First-principles data

crystal & symmetry & theory & volume [Å³/atom] \\
\hline
Au3Ag2In & P-6m2, #187 & AM05 & 17.7 \\